First-principles data

Calculations on the aqueous cleavage of the Ge-O bond of Ge(SiH3)3-OH (a cluster model of SiGe) by HF (3 further explicit waters, etchant at 1 mol/L, direct path with no adduct) with r2SCAN-D4/SMD//B3LYP-D4 (remark: this method missed its lab check) yield a free energy of the pre-reaction complex with respect to the isolated reactants at 25 °C of 14.4 kJ/mol, a ΔG(TS) vs. isolated reactants at 25 °C (Ge–F formation, Ge–O scission, 4 H transfers) of 60.8 kJ/mol and a Gibbs free energy of the product complex relative to the separated reactants at 25 °C of 8.9 kJ/mol.
Calculations on the aqueous cleavage of the Si-H bond of SiH(GeH3)2-H (a cluster model of SiGe) by water (helped by NH3) (3 further explicit waters, etchant at 1 mol/L, associative path) with ωB97M-V/C-PCM//B3LYP-D4 (remark: this method missed its lab check) yield a free energy of the pre-reaction complex with respect to the isolated reactants at 25 °C of 42.4 kJ/mol, a G(TS1) − G(separated reactants) for Si–O bond formation with H transfer at 25 °C of 79.6 kJ/mol, a ΔG for forming the first intermediate, an adduct, from the separate reactants at 25 °C of 64.1 kJ/mol, a second-intermediate free energy referenced to the free reactants (bond broken, entering group bonded to the centre, 25 °C) of 108.3 kJ/mol and a Gibbs free energy of the product complex relative to the separated reactants at 25 °C of -24.5 kJ/mol.
Calculations on the aqueous cleavage of the Si-Si bond of Si(OH)3-SiH2CH3 (a cluster model of carbon-doped silicon) by F⁻ (3 further explicit waters, etchant at 1 mol/L, associative path) with DLPNO-CCSD(T)/CBS//B3LYP-D4 plus ωB97M-V/SMD solvation (remark: this method missed its lab check) yield a free energy of the pre-reaction complex with respect to the isolated reactants at 25 °C of 19.4 kJ/mol, a Gibbs free energy of the first transition state (Si-F bond formation) relative to the separated reactants at 25 °C of 46.0 kJ/mol, a ΔG for forming the first intermediate, an adduct, from the separate reactants at 25 °C of 36.5 kJ/mol, a Gibbs free energy of TS2 (Si–Si bond cleavage) relative to the separated reactants at 25 °C of 80.1 kJ/mol, a second-intermediate free energy referenced to the free reactants (bond broken, entering group bonded to the centre, 25 °C) of 53.0 kJ/mol and a Gibbs free energy of the product complex relative to the separated reactants at 25 °C of -87.2 kJ/mol.
With PBE0-D3(BJ)/SMD//B3LYP-D4, we obtain for the Si-O bond cleavage of cluster SiH$_2$(GeH$_3$)-OH (modelling SiGe) by aqueous OH⁻ (3 further explicit waters, etchant at 1 mol/L, associative path) (remark: this method missed its lab check) a free energy of the pre-reaction complex with respect to the isolated reactants at 25 °C of -14.2 kJ/mol, a Gibbs free energy of the first transition state (Si-O bond formation) relative to the separated reactants at 25 °C of 45.4 kJ/mol, a G$_{rel}$ of the intermediate (adduct, 25 °C, separated reactants as reference) of 8.8 kJ/mol, a Gibbs free energy of TS2 (Si–O bond cleavage with H transfer) relative to the separated reactants at 25 °C of 41.7 kJ/mol and a Gibbs free energy of the product complex relative to the separated reactants at 25 °C of -15.1 kJ/mol.
With ωB97M-V/SMD//B3LYP-D4, we obtain for the aqueous cleavage of the Al-O bond of Al(OH)2(H2O)-OAl(OH)2(H2O) (a cluster model of Al2O3) by H3PO4 (3 further explicit waters, etchant at 1 mol/L, a path on which the metal first binds the new group) (remark: this method missed its lab check; includes the metal's uptake of water; the metal may hold too few waters; forms with a further bridge, which can be much lower, were left out) a free energy of the pre-reaction complex with respect to the isolated reactants at 25 °C of -46.8 kJ/mol, a Gibbs free energy of the first transition state (Al-O bond formation) relative to the separated reactants at 25 °C of -28.4 kJ/mol, a free energy at 25 °C of the intermediate with the bond unbroken and a new non-aqua ligand on the metal centre, relative to the isolated reactants of -68.5 kJ/mol, a relative free energy of TS2 at 25 °C (Al-O cleavage, separated reactants taken as zero) of -15.9 kJ/mol and a Gibbs free energy of the product complex relative to the separated reactants at 25 °C of -60.1 kJ/mol.
Calculations on aqueous-phase silicon–nitrogen bond hydrolysis assisted by NH$_3$ in silicon nitride modeled as the Si(NH$_2$)$_2$F-N(SiH$_3$)$_2$ cluster (3 further explicit waters, etchant at 1 mol/L, associative path) with ωB97M-V/SMD//B3LYP-D4 (remark: this method missed its lab check) yield a free energy of the pre-reaction complex with respect to the isolated reactants at 25 °C of 30.2 kJ/mol, a Gibbs free energy of the first transition state (Si-O bond formation) relative to the separated reactants at 25 °C of 46.6 kJ/mol, a ΔG for forming the first intermediate, an adduct, from the separate reactants at 25 °C of 39.0 kJ/mol, a Gibbs free energy of the second intermediate (adduct) relative to the separated reactants at 25 °C of 26.9 kJ/mol, a Gibbs energy of the third reaction intermediate (adduct) minus the summed Gibbs energies of the individual reactants at 25 °C of -9.3 kJ/mol and a G(INT4, adduct) − G(separated reactants) at 25 °C of 38.4 kJ/mol.
With LC-ωPBE-D3(BJ)/SMD//B3LYP-D4, we obtain for the aqueous cleavage of the Ge-Si bond of GeH(OH)2-SiH3 (a cluster model of SiGe) by water (helped by H3PO4) (3 further explicit waters, etchant at 1 mol/L, direct path with no adduct) (remark: this method missed its lab check) a free energy of the pre-reaction complex with respect to the isolated reactants at 25 °C of 9.4 kJ/mol, a ΔG$_{TS1}$ vs. isolated reactants (Ge-O forms, Ge-Si breaks, H transfer, 25 °C) of 170.5 kJ/mol, a free energy at 25 °C of the bond-cleaved intermediate with a new group on the centre, relative to the isolated reactants of 156.9 kJ/mol, a Gibbs free energy change from the isolated reactants to the second transition state (involving 2 H transfers) at 25 °C of 170.4 kJ/mol and a Gibbs free energy of the product complex relative to the separated reactants at 25 °C of -12.0 kJ/mol.
With LC-ωPBE-D3(BJ)/SMD//B3LYP-D4, we obtain for Zr–O bond cleavage in Zr(OH)$_3$-OZr(OH)$_3$ (a cluster model of ZrO$_2$) by HF$_2$⁻ in aqueous solution (1 further explicit water, etchant at 1 mol/L, a path on which the metal first binds the new group) (remark: this method missed its lab check; includes the metal's uptake of water; the metal may hold too few waters; with so few waters the separated reactants lie too high, so the etchant seems too reactive; forms with a further bridge, which can be much lower, were left out) a free energy of the pre-reaction complex with respect to the isolated reactants at 25 °C of 0.1 kJ/mol, a Gibbs free energy of the first transition state (Zr-F bond formation) relative to the separated reactants at 25 °C of 13.2 kJ/mol, a Gibbs free energy of the first intermediate (bond intact, new non-water ligand on the metal) relative to the separated reactants at 25 °C of -58.5 kJ/mol, a Gibbs energy of the Zr–F bond-forming transition state (TS2) at 25 °C measured from the reactants at infinite separation of -35.7 kJ/mol, a relative free energy of the bond-intact second intermediate bearing a new non-aqua ligand on the metal (25 °C, sum of isolated reactants set to zero) of -113.4 kJ/mol and a Gibbs free energy change at 25 °C from the isolated reactants to the third transition state (transfer of hydrogen) of -57.3 kJ/mol.
Calculations on the aqueous oxidation of the Si-Si bond of SiH2F-SiH3 (a cluster model of silicon) by H2O2 with F⁻ (3 further explicit waters, etchant at 1 mol/L, its parts already together, multistep oxidation) with LC-ωPBE-D3(BJ)/SMD//B3LYP-D4 (remark: this method missed its lab check) yield a free energy of the pre-reaction complex with respect to the isolated reactants at 25 °C of 13.2 kJ/mol, a G$_{rel}$ of the intermediate (adduct, 25 °C, separated reactants as reference) of 15.2 kJ/mol, a ΔG(TS2) vs. separated reactants (Si–O forming, Si–Si and O–O breaking, 2 H transfers, 25 °C) of 72.9 kJ/mol and a Gibbs free energy of the product complex relative to the separated reactants at 25 °C of -533.3 kJ/mol.
Calculations on the aqueous oxidation of the SiF$_2$-Si back bond at an edge site of an H-capped Si10 cluster modelling silicon (100), by H$_2$O$_2$ with HCl (3 further explicit waters, etchant at 1 mol/L, its parts already together, multistep oxidation) with ωB97M-V/SMD//B3LYP-D4 (remark: this method missed its lab check) yield a free energy of the pre-reaction complex with respect to the isolated reactants at 25 °C of 28.8 kJ/mol, a G$_{rel}$ of the intermediate (adduct, 25 °C, separated reactants as reference) of 59.9 kJ/mol, a Gibbs energy of the second transition state relative to the separated reactants (2 Si-O bonds form, Si-Si breaks, O-O breaks and H transfer, 25 °C) of 72.7 kJ/mol and a Gibbs free energy of the product complex relative to the separated reactants at 25 °C of -501.2 kJ/mol.
Calculations on Si–O bond cleavage in Si(OSiH$_3$)(OH)F-OSiH$_3$ (a cluster model of SiO$_2$) by H$_2$PO$_4$⁻ in aqueous solution (3 further explicit waters, etchant at 1 mol/L, associative path) with ωB97M-V/C-PCM//B3LYP-D4 (remark: this method missed its lab check) yield a free energy of the pre-reaction complex with respect to the isolated reactants at 25 °C of -6.9 kJ/mol, a Gibbs free energy of the first transition state (Si-O bond formation) relative to the separated reactants at 25 °C of 14.7 kJ/mol, a G$_{rel}$ of the intermediate (adduct, 25 °C, separated reactants as reference) of 8.1 kJ/mol, a Gibbs free energy of TS2 (Si–O bond cleavage with H transfer) relative to the separated reactants at 25 °C of 32.2 kJ/mol and a Gibbs free energy of the product complex relative to the separated reactants at 25 °C of 14.4 kJ/mol.
Calculations on Si–O bond scission in aqueous Si(GeH$_3$)$_3$-OH, a molecular model of SiGe, by H2O with the aid of H$_3$PO$_4$ (3 further explicit waters, etchant at 1 mol/L, associative path) with PBE0-D3(BJ)/SMD//B3LYP-D4 (remark: this method missed its lab check) yield a free energy of the pre-reaction complex with respect to the isolated reactants at 25 °C of 7.4 kJ/mol, a ΔG‡(TS1) relative to separated reactants (Si–O formation + 2 H transfers, 25 °C) of 79.9 kJ/mol, a G$_{rel}$ of the intermediate (adduct, 25 °C, separated reactants as reference) of 76.7 kJ/mol, a G(TS2) − ΣG(isolated reactants) for Si–O bond breaking with 2 H transfers at 25 °C of 78.9 kJ/mol and a Gibbs free energy of the product complex relative to the separated reactants at 25 °C of 11.0 kJ/mol.